## MgO4Ta2 (Pnnm)
r²SCAN results
G: 131 GPa
modulus of elasticity: 320 GPa

## BaNbS3 (P6_3/mmc)
r2SCAN+rVV10 results
G: 16 GPa
modulus of elasticity: 45 GPa

## LiGaPo2 (I-42d)
r2SCAN+rVV10 results
G: 11 GPa
modulus of elasticity: 28 GPa

## HfMn2Al5 (I4/mmm)
r²SCAN results
G: 93 GPa
modulus of elasticity: 215 GPa